[r2SCAN meta-GGA] trigonal CaCd2P2 [P-3m1, No. 164], temperature: 300, carriers: electrons, doping: 19: mobility of electrons at 300 K by AMSET along the second-best axis = 430 cm²/(V s), share of polar phonons in the pure crystal's scattering of electrons at 300 K = 99 %, rate at which polar phonons scatter electrons in the pure crystal at 300 K = 26.9 per ps, mobility with 10¹⁹ electrons per cm³ at 300 K by AMSET = 315 cm²/(V s), conductivity with 10¹⁹ electrons per cm³ at 300 K by AMSET = 505 S/cm, peak power factor with electrons at 300 K by AMSET along the best axis = 15.9 μW/(cm K²)
[r2SCAN meta-GGA] delafossite CuAlO2 [R-3m], temperature: 300, carriers: electrons, doping: 19: mobility of electrons at 300 K by AMSET along the second-best axis = 64 cm²/(V s), share of polar phonons in the pure crystal's scattering of electrons at 300 K = 60 %, rate at which polar phonons scatter electrons in the pure crystal at 300 K = 13.5 per ps, mobility with 10¹⁹ electrons per cm³ at 300 K by AMSET = 40 cm²/(V s), conductivity with 10¹⁹ electrons per cm³ at 300 K by AMSET = 65 S/cm, peak power factor with electrons at 300 K by AMSET along the best axis = 10.0 μW/(cm K²)